Relaxed structures from a DFT study of Cr on B's site in BAs (F-43m)

They can include metastable forms and reference structures, such as a clean host or a free molecule. Learned potentials proposed many of the starting structures, and made any amorphous part.

A periodic cell (As108B107Cr, charge -1, net moment 4 μB), relaxed in HSE06:
216
Lattice="0 14.3535 0 -14.3535 0 0 0 0 14.3535" pbc="T T T"
B -4.784 0.005 0.005
B -11.944 2.409 0.002
B -7.177 2.394 0.001
B -9.56 4.794 0
B -4.816 4.817 -0.001
B -11.959 7.176 0.001
B -7.18 7.174 0.001
B -2.393 7.18 0.002
B -9.536 9.538 -0.001
B -14.349 9.569 0.005
B -4.803 9.551 0.007
B -2.424 11.93 0.031
B -7.174 11.961 0.002
As -8.373 1.196 1.196
As -3.585 1.197 1.198
As -10.753 3.601 1.188
As -5.985 3.593 1.197
As -1.202 3.593 1.193
As -13.158 5.981 1.196
As -8.371 5.983 1.195
As -3.594 5.986 1.197
As -10.76 8.369 1.197
As -5.991 8.363 1.198
As -1.196 8.374 1.2
As -3.616 10.738 1.201
As -13.156 10.769 1.198
As -8.367 10.76 1.197
As -10.76 13.151 1.193
As -5.98 13.158 1.2
As -13.098 1.256 1.256
As -1.34 13.014 1.416
B -11.944 0.002 2.41
B -7.177 0 2.395
B -14.351 2.409 2.41
B -9.57 2.391 2.391
B -4.786 2.391 2.391
B -11.962 4.783 2.391
B -7.181 4.784 2.394
B -2.393 4.789 2.392
B -9.57 7.173 2.394
B -4.788 7.176 2.396
B 0 7.176 2.395
B -11.962 9.568 2.391
B -7.177 9.565 2.396
B -2.395 9.561 2.403
B -9.565 11.961 2.392
B -4.793 11.959 2.403
B -0.012 11.894 2.468
B -2.459 14.341 2.468
As -10.753 1.188 3.601
As -5.985 1.197 3.593
As -1.202 1.193 3.593
As -13.165 3.601 3.601
As -8.376 3.588 3.588
As -3.588 3.588 3.588
As -10.766 5.977 3.588
As -5.983 5.978 3.589
As -1.198 5.983 3.591
As -13.157 8.369 3.593
As -8.375 8.371 3.589
As -3.592 8.369 3.594
As -1.193 10.718 3.64
As -10.766 10.766 3.588
As -5.985 10.761 3.594
As -13.16 13.151 3.593
As -8.371 13.155 3.592
As -3.636 13.16 3.64
B -9.56 0 4.794
B -11.962 2.391 4.783
B -7.181 2.394 4.784
B -2.393 2.392 4.789
B -9.571 4.783 4.783
B -4.786 4.784 4.784
B 0 4.794 4.794
B -11.96 7.173 4.784
B -7.178 7.176 4.785
B -2.394 7.176 4.79
B -0.002 9.538 4.817
B -9.57 9.567 4.784
B -4.785 9.568 4.789
B -11.962 11.961 4.789
B -7.178 11.96 4.79
B -2.398 11.955 4.799
B -4.816 14.352 4.817
B -0.002 14.352 4.788
As -13.158 1.196 5.981
As -8.371 1.195 5.983
As -3.594 1.197 5.986
As -10.766 3.588 5.978
As -5.983 3.589 5.979
As -1.198 3.591 5.983
As -13.158 5.982 5.983
As -8.374 5.979 5.98
As -3.591 5.98 5.98
As -10.764 8.371 5.979
As -5.981 8.372 5.982
As -1.196 8.36 5.996
As -13.157 10.76 5.986
As -8.373 10.762 5.98
As -3.591 10.763 5.99
As -10.762 13.155 5.983
As -5.993 13.157 5.996
As -1.197 13.156 5.985
B -11.959 0 7.176
B -7.18 0.001 7.174
B -2.393 0.002 7.18
B -9.57 2.394 7.173
B -4.788 2.396 7.176
B 0 2.394 7.176
B -11.96 4.784 7.173
B -7.178 4.785 7.176
B -2.394 4.789 7.176
B -9.568 7.176 7.176
B -4.784 7.178 7.179
B 0.001 7.174 7.174
B -11.957 9.565 7.176
B -7.175 9.569 7.179
B -2.392 9.569 7.183
B -14.352 11.961 7.18
B -9.564 11.96 7.176
B -4.785 11.962 7.183
As -10.76 1.197 8.369
As -5.991 1.198 8.363
As -1.196 1.2 8.374
As -13.157 3.593 8.369
As -8.375 3.589 8.371
As -3.592 3.594 8.369
As -10.764 5.978 8.371
As -5.981 5.982 8.372
As -1.196 5.996 8.36
As -13.155 8.363 8.363
As -8.371 8.372 8.372
As -3.589 8.377 8.377
As -10.76 10.761 8.369
As -5.977 10.765 8.377
As -1.193 10.765 8.377
As -13.154 13.158 8.374
As -8.357 13.157 8.36
As -3.588 13.16 8.377
B -0.002 4.817 9.538
B -9.536 14.352 9.538
B -14.349 0.005 9.57
B -4.803 0.007 9.551
B -11.962 2.391 9.568
B -7.177 2.396 9.565
B -2.395 2.403 9.561
B -9.57 4.784 9.568
B -4.785 4.789 9.569
B -11.957 7.176 9.565
B -7.175 7.178 9.569
B -2.392 7.183 9.569
B -14.346 9.551 9.551
B -9.565 9.568 9.569
B -4.78 9.574 9.574
B -11.951 11.959 9.561
B -7.17 11.962 9.569
B -2.384 11.97 9.578
As -3.616 1.201 10.738
As -1.193 3.64 10.718
As -13.152 10.738 10.738
As -10.714 13.16 10.718
As -13.156 1.197 10.769
As -8.367 1.197 10.76
As -10.766 3.588 10.766
As -5.985 3.594 10.761
As -13.157 5.986 10.76
As -8.373 5.98 10.762
As -3.591 5.99 10.763
As -10.76 8.369 10.761
As -5.977 8.377 10.765
As -1.193 8.377 10.766
As -8.363 10.762 10.763
As -3.581 10.772 10.773
As -5.977 13.16 10.766
As -1.184 13.169 10.777
B -2.424 0.031 11.93
B -0.013 2.468 11.895
B -14.323 11.93 11.93
B -11.885 14.341 11.895
B -7.174 0.002 11.961
B -9.565 2.392 11.961
B -4.793 2.403 11.959
B -11.962 4.789 11.961
B -7.178 4.789 11.96
B -2.398 4.798 11.956
B -14.352 7.18 11.961
B -9.564 7.176 11.96
B -4.785 7.183 11.962
B -11.951 9.561 11.959
B -7.17 9.569 11.962
B -2.384 9.578 11.97
B -9.555 11.955 11.956
B -4.776 11.97 11.97
As -1.34 1.415 13.014
As -12.938 13.014 13.014
As -10.76 1.193 13.152
As -5.98 1.2 13.158
As -13.16 3.593 13.152
As -8.371 3.591 13.156
As -3.636 3.64 13.16
As -10.762 5.983 13.156
As -5.993 5.996 13.157
As -1.197 5.985 13.156
As -13.154 8.374 13.158
As -8.357 8.36 13.157
As -3.588 8.377 13.16
As -10.714 10.718 13.16
As -5.977 10.765 13.16
As -1.184 10.776 13.17
As -8.368 13.156 13.156
As -3.577 13.169 13.17
B -2.459 2.468 14.341
B -11.885 11.894 14.341
Cr -0.104 14.25 14.25
B -0.002 4.788 14.352
B -9.566 14.352 14.352

A periodic cell (As108B107Cr, net moment 3 μB), relaxed in HSE06:
216
Lattice="0 14.3535 0 -14.3535 0 0 0 0 14.3535" pbc="T T T"
B -9.562 0.006 -0.001
B -7.174 2.395 0
B -2.415 2.415 0.001
B -14.348 4.792 -0.001
B -4.794 4.794 0.001
B -11.959 7.18 0
B -7.177 7.177 0
B -2.395 7.173 0
B -9.56 9.559 0.001
B -0.006 9.562 -0.001
B -11.939 11.938 0.001
B -7.18 11.958 0
B -4.792 14.347 -0.001
Cr 0 0 0.207
As -8.367 1.2 1.198
As -3.596 1.19 1.195
As -5.98 3.59 1.198
As -1.19 3.596 1.195
As -10.695 3.658 1.196
As -13.153 5.986 1.198
As -8.355 5.999 1.199
As -3.59 5.98 1.198
As -10.764 8.373 1.198
As -5.999 8.354 1.199
As -1.2 8.367 1.198
As -3.658 10.695 1.196
As -13.164 10.757 1.195
As -8.373 10.763 1.198
As -10.758 13.163 1.195
As -5.986 13.153 1.198
As -12.927 1.426 1.305
As -1.426 12.927 1.305
B -11.91 0.018 2.424
B -7.177 0 2.395
B -14.335 2.444 2.424
B -9.553 2.404 2.396
B -4.786 2.389 2.393
B -11.949 4.8 2.396
B -7.172 4.788 2.395
B -2.39 4.786 2.393
B -9.565 7.182 2.395
B -4.788 7.172 2.395
B 0 7.177 2.395
B -11.964 9.567 2.393
B -7.182 9.565 2.395
B -2.405 9.553 2.396
B -4.801 11.949 2.396
B -0.019 11.91 2.424
B -9.568 11.964 2.393
B -2.444 14.335 2.424
As -10.728 1.203 3.62
As -5.983 1.195 3.593
As -1.187 1.186 3.575
As -13.151 3.625 3.62
As -8.363 3.594 3.596
As -3.585 3.585 3.586
As -10.76 5.99 3.596
As -5.978 5.978 3.593
As -1.195 5.982 3.593
As -13.158 8.371 3.593
As -8.375 8.375 3.593
As -3.594 8.363 3.596
As -1.203 10.728 3.62
As -10.768 10.768 3.586
As -5.991 10.759 3.596
As -13.167 13.167 3.575
As -8.371 13.158 3.593
As -3.625 13.15 3.62
B -9.548 0.003 4.805
B 0 0 4.783
B -11.955 2.398 4.792
B -7.172 2.394 4.79
B -2.387 2.386 4.775
B -14.35 4.806 4.805
B -9.566 4.788 4.788
B -4.781 4.781 4.786
B -11.959 7.181 4.79
B -7.177 7.177 4.786
B -2.394 7.172 4.79
B -0.004 9.548 4.805
B -9.573 9.572 4.786
B -4.788 9.565 4.788
B -11.967 11.967 4.775
B -7.181 11.959 4.79
B -2.399 11.955 4.792
B -4.806 14.35 4.805
As -13.156 1.197 5.98
As -8.362 1.198 5.993
As -3.587 1.193 5.979
As -10.76 3.593 5.986
As -5.976 3.588 5.983
As -1.194 3.587 5.979
As -13.155 5.992 5.993
As -8.371 5.982 5.984
As -3.588 5.976 5.983
As -10.765 8.377 5.983
As -5.983 8.371 5.984
As -1.199 8.362 5.993
As -13.16 10.766 5.979
As -8.378 10.765 5.983
As -3.594 10.76 5.986
As -10.766 13.16 5.979
As -5.992 13.155 5.993
As -1.198 13.156 5.98
B -11.961 0.001 7.177
B -7.177 0 7.184
B -2.392 -0.001 7.177
B -9.565 2.395 7.18
B -4.781 2.391 7.176
B 0.001 2.392 7.177
B -11.958 4.788 7.18
B -7.174 4.785 7.177
B -2.391 4.78 7.176
B -9.569 7.179 7.177
B -4.785 7.174 7.177
B 0 7.177 7.184
B -11.962 9.573 7.176
B -7.179 9.568 7.177
B -2.395 9.565 7.18
B -9.573 11.962 7.176
B -4.789 11.958 7.18
B -0.001 11.961 7.177
As -10.763 1.198 8.371
As -5.981 1.196 8.369
As -1.196 1.195 8.373
As -13.156 3.591 8.371
As -8.37 3.591 8.374
As -3.587 3.586 8.373
As -10.763 5.983 8.374
As -5.98 5.98 8.374
As -1.196 5.981 8.369
As -13.158 8.372 8.369
As -8.374 8.373 8.374
As -3.591 8.37 8.374
As -10.767 10.767 8.373
As -5.983 10.763 8.374
As -1.198 10.763 8.371
As -13.158 13.158 8.373
As -8.372 13.158 8.369
As -3.591 13.155 8.371
B -9.558 0.002 9.558
B 0 0 9.569
B -11.959 2.394 9.567
B -7.172 2.394 9.566
B -2.391 2.391 9.569
B -14.351 4.796 9.558
B -9.567 4.787 9.569
B -4.783 4.782 9.568
B -11.96 7.181 9.566
B -7.177 7.177 9.568
B -2.394 7.172 9.566
B -9.571 9.571 9.568
B -4.787 9.566 9.569
B -0.003 9.558 9.558
B -11.963 11.963 9.569
B -7.182 11.959 9.566
B -2.394 11.959 9.567
B -4.796 14.351 9.558
As -3.608 1.191 10.749
As -1.192 3.608 10.749
As -13.162 10.746 10.749
As -10.746 13.162 10.749
As -13.155 1.199 10.762
As -8.367 1.199 10.76
As -10.762 3.591 10.764
As -5.979 3.589 10.763
As -13.155 5.987 10.76
As -8.372 5.982 10.765
As -3.59 5.979 10.763
As -10.764 8.375 10.763
As -5.982 8.371 10.765
As -1.199 8.366 10.76
As -8.375 10.764 10.763
As -3.592 10.762 10.764
As -5.987 13.154 10.76
As -1.199 13.155 10.762
B -11.931 0.007 11.938
B -14.347 2.422 11.938
B -0.007 11.931 11.938
B -2.422 14.346 11.938
B -7.177 0 11.958
B -9.557 2.398 11.956
B -4.787 2.392 11.96
B -11.955 4.796 11.956
B -7.172 4.787 11.958
B -2.392 4.787 11.96
B -9.567 7.181 11.958
B -4.787 7.172 11.958
B 0 7.177 11.958
B -11.962 9.567 11.96
B -7.182 9.567 11.958
B -2.398 9.557 11.956
B -9.567 11.961 11.96
B -4.796 11.955 11.956
As -1.276 1.276 13.062
As -13.078 13.077 13.062
As -10.748 1.209 13.156
As -5.982 1.195 13.156
As -13.144 3.606 13.156
As -8.363 3.597 13.156
As -3.605 3.605 13.158
As -10.756 5.99 13.156
As -5.984 5.984 13.157
As -1.195 5.982 13.156
As -13.158 8.371 13.156
As -8.369 8.369 13.157
As -3.597 8.363 13.156
As -10.749 10.749 13.158
As -1.21 10.747 13.156
As -5.991 10.756 13.156
As -3.606 13.144 13.156
As -8.372 13.158 13.156
B -11.851 2.503 14.342
B -2.503 11.85 14.342
B -9.527 4.827 14.352
B -4.827 9.526 14.352

A periodic cell (As108B107Cr, charge +1, net moment 2 μB), relaxed in HSE06:
216
Lattice="0 14.3535 0 -14.3535 0 0 0 0 14.3535" pbc="T T T"
B -9.562 0 0.002
B -4.792 0 0.002
Cr 0 0 0.002
B -7.177 2.395 0.002
B -2.436 2.436 0.012
B -4.802 4.802 0.005
B 0 4.792 0.002
B -11.959 7.177 0.002
B -7.177 7.177 0.002
B -2.395 7.177 0.002
B -9.552 9.552 0.005
B 0 9.562 0.002
B -11.918 11.918 0.012
B -7.177 11.959 0.002
As -8.369 1.198 1.2
As -3.602 1.197 1.199
As -10.734 3.619 1.203
As -5.985 3.593 1.199
As -1.197 3.602 1.199
As -13.156 5.985 1.2
As -8.366 5.988 1.2
As -3.592 5.985 1.199
As -10.761 8.369 1.199
As -5.988 8.366 1.2
As -1.198 8.369 1.2
As -3.619 10.734 1.203
As -13.156 10.752 1.199
As -8.369 10.761 1.199
As -10.752 13.156 1.199
As -5.985 13.156 1.2
As -13.014 1.34 1.342
As -1.34 13.014 1.342
B -7.177 0 2.397
B -2.436 0.01 2.438
B -9.561 2.395 2.397
B -4.79 2.396 2.398
B -0.01 2.436 2.438
B -11.958 4.793 2.397
B -7.177 4.787 2.396
B -2.396 4.79 2.398
B -9.566 7.177 2.396
B -4.787 7.177 2.396
B 0 7.177 2.397
B -11.958 9.564 2.398
B -7.177 9.566 2.396
B -2.395 9.561 2.397
B -14.344 11.918 2.438
B -9.563 11.958 2.398
B -4.793 11.958 2.397
B -11.918 14.344 2.438
As -10.734 1.201 3.621
As -5.985 1.198 3.594
As -1.197 1.197 3.604
As -13.153 3.619 3.621
As -8.369 3.593 3.595
As -3.589 3.589 3.591
As -10.761 5.985 3.595
As -5.981 5.981 3.593
As -1.197 5.985 3.594
As -13.156 8.369 3.594
As -8.373 8.373 3.593
As -3.593 8.369 3.595
As -1.201 10.734 3.621
As -10.764 10.764 3.591
As -5.985 10.761 3.595
As -13.156 13.156 3.604
As -8.369 13.156 3.594
As -3.619 13.153 3.621
B -4.802 0.004 4.804
B 0 0 4.794
B -11.958 2.395 4.795
B -7.177 2.395 4.789
B -2.396 2.396 4.792
B -9.568 4.786 4.788
B -4.785 4.785 4.787
B -0.004 4.802 4.804
B -11.959 7.177 4.789
B -7.177 7.177 4.787
B -2.394 7.177 4.789
B -14.35 9.552 4.804
B -9.568 9.568 4.787
B -4.786 9.568 4.788
B -11.958 11.958 4.792
B -7.177 11.959 4.789
B -2.395 11.958 4.795
B -9.552 14.35 4.804
As -13.156 1.198 5.987
As -8.366 1.198 5.99
As -3.592 1.198 5.987
As -10.761 3.593 5.987
As -5.981 3.591 5.983
As -1.197 3.593 5.987
As -13.155 5.988 5.99
As -8.372 5.982 5.984
As -3.591 5.981 5.983
As -10.763 8.373 5.983
As -5.982 8.372 5.984
As -1.198 8.366 5.99
As -13.156 10.761 5.987
As -8.373 10.763 5.983
As -3.593 10.761 5.987
As -10.761 13.156 5.987
As -5.988 13.155 5.99
As -1.198 13.156 5.987
B -11.959 0 7.179
B -7.177 0 7.179
B -2.395 0 7.179
B -9.566 2.395 7.179
B -4.787 2.395 7.178
B 0 2.395 7.179
B -11.959 4.788 7.179
B -7.177 4.786 7.179
B -2.394 4.788 7.178
B -9.568 7.177 7.179
B -4.786 7.177 7.179
B 0 7.177 7.179
B -11.959 9.566 7.178
B -7.177 9.568 7.179
B -2.394 9.566 7.179
B -9.566 11.959 7.178
B -4.787 11.959 7.179
B 0 11.959 7.179
As -10.761 1.198 8.371
As -5.988 1.198 8.368
As -1.198 1.198 8.371
As -13.156 3.593 8.371
As -8.373 3.591 8.375
As -3.593 3.593 8.371
As -10.763 5.981 8.375
As -5.982 5.982 8.374
As -1.198 5.988 8.368
As -13.155 8.366 8.368
As -8.372 8.372 8.374
As -3.591 8.373 8.375
As -10.761 10.761 8.371
As -5.981 10.763 8.375
As -1.198 10.761 8.371
As -13.156 13.156 8.371
As -8.366 13.155 8.368
As -3.592 13.156 8.371
B -9.552 0.004 9.554
B 0 0 9.564
B -11.958 2.396 9.565
B -7.177 2.395 9.568
B -2.395 2.395 9.563
B -14.35 4.802 9.554
B -9.568 4.785 9.57
B -4.786 4.786 9.57
B -11.959 7.177 9.568
B -7.177 7.177 9.57
B -2.395 7.177 9.568
B -9.568 9.568 9.57
B -4.785 9.568 9.57
B -0.003 9.552 9.554
B -11.958 11.958 9.563
B -7.177 11.959 9.568
B -2.396 11.958 9.565
B -4.802 14.35 9.554
As -3.619 1.201 10.736
As -1.201 3.62 10.736
As -13.153 10.734 10.736
As -10.734 13.153 10.736
As -13.156 1.197 10.753
As -8.369 1.198 10.763
As -10.764 3.589 10.766
As -5.985 3.593 10.763
As -13.156 5.985 10.763
As -8.373 5.981 10.765
As -3.593 5.985 10.763
As -10.761 8.369 10.763
As -5.981 8.373 10.765
As -1.197 8.369 10.763
As -8.369 10.761 10.763
As -3.589 10.764 10.766
As -5.985 13.156 10.763
As -1.197 13.156 10.753
B -11.918 0.01 11.92
B -14.344 2.436 11.92
B -0.01 11.918 11.92
B -2.436 14.344 11.92
B -7.177 0 11.961
B -9.563 2.396 11.96
B -4.793 2.395 11.96
B -11.958 4.79 11.96
B -7.177 4.788 11.961
B -2.395 4.793 11.96
B -9.566 7.177 11.961
B -4.787 7.177 11.961
B 0 7.177 11.961
B -11.958 9.561 11.96
B -7.177 9.566 11.961
B -2.396 9.564 11.96
B -9.561 11.958 11.96
B -4.79 11.958 11.96
As -1.34 1.34 13.016
As -13.014 13.014 13.015
As -10.751 1.197 13.158
As -5.985 1.198 13.158
As -13.156 3.602 13.158
As -8.369 3.593 13.158
As -3.619 3.62 13.155
As -10.761 5.985 13.158
As -5.988 5.988 13.157
As -1.198 5.985 13.158
As -13.156 8.369 13.158
As -8.366 8.366 13.157
As -3.592 8.369 13.158
As -10.734 10.734 13.155
As -5.985 10.761 13.158
As -1.197 10.752 13.158
As -8.369 13.156 13.158
As -3.602 13.156 13.158
B -11.918 2.436 14.345
B -2.436 11.918 14.346
B -9.552 4.802 14.352
B -4.802 9.552 14.352

A periodic cell (As108B107Cr, net moment 3 μB), relaxed in HSE06:
216
Lattice="0 14.3535 0 -14.3535 0 0 0 0 14.3535" pbc="T T T"
B -4.792 0.003 0.006
B -7.177 2.398 0
B -2.422 2.418 0.007
B -4.796 4.798 0.003
B 0 4.786 0
B -11.961 7.179 -0.001
B -7.177 7.172 0
B -2.392 7.179 0.001
B -4.806 9.55 0.003
B 0 9.573 0
B -2.444 11.931 0.018
B -7.177 11.96 0
Cr 0.001 14.149 0
As -8.371 1.2 1.195
As -3.606 1.2 1.21
As -10.746 3.607 1.192
As -5.987 3.596 1.199
As -1.199 3.593 1.199
As -13.158 5.983 1.195
As -8.372 5.987 1.196
As -3.591 5.985 1.198
As -10.766 8.377 1.194
As -5.992 8.363 1.199
As -1.197 8.376 1.198
As -3.625 10.736 1.203
As -13.167 10.781 1.186
As -8.371 10.762 1.195
As -10.757 13.161 1.19
As -5.986 13.157 1.2
As -13.077 1.294 1.276
As -1.427 13.051 1.426
B -11.938 0.002 2.415
B -7.18 0.003 2.395
B -9.567 2.395 2.392
B -4.796 2.4 2.398
B -0.007 2.418 2.422
B -11.963 4.786 2.391
B -7.181 4.79 2.394
B -2.394 4.788 2.394
B -9.573 7.179 2.391
B -4.788 7.176 2.395
B -0.001 7.179 2.392
B -11.967 9.58 2.386
B -7.181 9.566 2.394
B -2.398 9.564 2.398
B -0.019 11.932 2.443
B -9.567 11.963 2.39
B -4.8 11.96 2.405
B -2.503 0.014 2.503
As -10.749 1.197 3.605
As -5.991 1.2 3.597
As -1.21 1.2 3.606
As -13.162 3.607 3.608
As -8.375 3.593 3.59
As -3.591 3.592 3.591
As -10.767 5.983 3.587
As -5.983 5.981 3.591
As -1.198 5.985 3.591
As -13.16 8.377 3.587
As -8.377 8.373 3.588
As -3.593 8.369 3.593
As -1.203 10.736 3.625
As -10.768 10.77 3.585
As -5.99 10.76 3.594
As -13.163 13.161 3.596
As -8.373 13.158 3.59
As -3.658 13.16 3.658
B -9.559 0.001 4.794
B -4.827 0.004 4.827
B -0.006 0.003 4.792
B -11.961 2.395 4.787
B -7.181 2.398 4.787
B -2.398 2.4 4.796
B -9.571 4.788 4.782
B -4.787 4.787 4.787
B -0.003 4.797 4.796
B -11.962 7.179 4.78
B -7.179 7.178 4.785
B -2.395 7.176 4.788
B -9.572 9.57 4.781
B -4.788 9.568 4.788
B -0.003 9.55 4.806
B -11.964 11.963 4.786
B -7.182 11.961 4.788
B -2.405 11.96 4.8
As -13.158 1.2 5.982
As -8.369 1.199 5.984
As -3.597 1.2 5.991
As -10.764 3.593 5.979
As -5.982 3.591 5.982
As -1.199 3.596 5.987
As -13.158 5.987 5.981
As -8.374 5.982 5.98
As -3.591 5.981 5.983
As -10.765 8.373 5.976
As -5.982 8.372 5.982
As -1.198 8.363 5.992
As -13.158 10.762 5.982
As -8.375 10.763 5.978
As -3.594 10.76 5.99
As -10.763 13.158 5.98
As -5.999 13.157 5.999
As -1.2 13.157 5.986
B -11.958 0.003 7.173
B -7.177 0.002 7.177
B -2.395 0.003 7.18
B -9.567 2.398 7.172
B -4.787 2.398 7.182
B 0 2.397 7.177
B -11.96 4.79 7.172
B -7.177 4.788 7.177
B -2.394 4.79 7.181
B -9.568 7.178 7.174
B -4.785 7.178 7.179
B 0 7.172 7.177
B -11.959 9.566 7.172
B -7.177 9.57 7.177
B -2.394 9.566 7.181
B -9.565 11.961 7.172
B -4.788 11.961 7.182
B 0 11.961 7.177
As -10.756 1.2 8.363
As -5.984 1.199 8.369
As -1.195 1.199 8.371
As -13.154 3.596 8.367
As -8.371 3.591 8.371
As -3.589 3.593 8.375
As -10.763 5.981 8.37
As -5.98 5.982 8.374
As -1.196 5.987 8.372
As -13.155 8.363 8.362
As -8.371 8.372 8.371
As -3.588 8.373 8.378
As -10.759 10.76 8.363
As -5.978 10.763 8.375
As -1.195 10.762 8.371
As -13.153 13.157 8.367
As -8.354 13.157 8.354
As -3.59 13.158 8.373
B -9.526 0.004 9.526
B -14.35 9.55 9.548
B -14.347 0.003 9.562
B -4.794 0.001 9.559
B -11.955 2.399 9.557
B -7.172 2.398 9.567
B -2.392 2.395 9.567
B -14.351 4.797 9.558
B -9.566 4.787 9.566
B -4.782 4.788 9.571
B -11.958 7.176 9.565
B -7.174 7.178 9.569
B -2.391 7.179 9.573
B -9.566 9.568 9.566
B -4.781 9.57 9.572
B -11.949 11.96 9.553
B -7.172 11.961 9.565
B -2.389 11.963 9.568
As -13.144 1.2 10.748
As -3.605 1.197 10.749
As -1.191 3.607 10.746
As -13.15 10.736 10.728
As -10.695 13.16 10.695
As -8.363 1.2 10.756
As -10.762 3.592 10.762
As -5.979 3.593 10.764
As -13.155 5.985 10.763
As -8.37 5.981 10.763
As -3.586 5.983 10.767
As -10.76 8.369 10.76
As -5.976 8.373 10.765
As -1.193 8.377 10.766
As -8.363 10.76 10.759
As -3.585 10.77 10.768
As -5.98 13.158 10.763
As -1.19 13.161 10.757
B -11.85 0.013 11.85
B -2.415 0.002 11.939
B -14.346 2.417 11.932
B -14.335 11.931 11.91
B -9.553 11.96 11.949
B -7.173 0.003 11.959
B -9.557 2.4 11.955
B -4.787 2.395 11.962
B -11.959 4.788 11.959
B -7.172 4.79 11.96
B -2.391 4.786 11.963
B -9.565 7.176 11.958
B -4.78 7.179 11.962
B 0.001 7.179 11.961
B -11.955 9.563 11.955
B -7.172 9.566 11.959
B -2.386 9.58 11.967
B -4.786 11.963 11.964
As -12.926 13.05 12.927
As -10.747 1.2 13.144
As -1.276 1.293 13.078
As -5.982 1.2 13.158
As -13.155 3.593 13.155
As -8.366 3.596 13.154
As -3.608 3.607 13.162
As -10.763 5.985 13.155
As -5.981 5.987 13.158
As -1.195 5.983 13.158
As -13.156 8.376 13.156
As -8.362 8.363 13.155
As -3.587 8.377 13.16
As -10.728 10.735 13.15
As -5.982 10.762 13.158
As -1.186 10.781 13.167
As -8.367 13.157 13.153
As -3.596 13.161 13.164
B -9.562 0.003 14.348
B -11.931 2.418 14.346
B -11.909 11.931 14.335
B -9.558 4.797 14.351
B -9.548 9.55 14.35
